DFT results

Task: estimate the OFR2 result for Mn substituting for Cu (site 3 of 4) in Co3Cu4Al in P3m1 (6.25% Mn).
Answer: density of states within about 0.4 eV of the Fermi energy 0.612 states/eV per atom, spin polarization ratio near the Fermi energy -47.40 %, net magnetic moment of the simulation cell (spin only) 24.12 μ_B and largest on-site spin moment 3.543 μ_B

Task: estimate the AM05 result for a Hg_Al center in hcp Al (1 in 48).
Answer: density of states within about 0.4 eV of the Fermi energy 0.429 states/eV per atom